Computed values

Within DFT (r2SCAN), the Pt-Ta-Ga compound Pt2TaGa (space group P4/mmm) is found to have a unscreened plasma energy of free electrons of 5.94 eV, a lowest plasmon of 14.94 eV, a plasmonic quality −ε1/ε2 at 633 nm of 0.23, a sunlight absorbed by an opaque piece of 38 %, a daylight through a 10 nm film of 29 % and a width of hyperbolic range of 0.00 eV.
Y3Os (space group Pnma) was studied in DFT (r2SCAN), where its absorption of a small sphere in water (400 to 700 nm) equals 14 μm²/μm³ and its absorption of a small sphere in water (700 to 1350 nm) equals 5.9 μm²/μm³.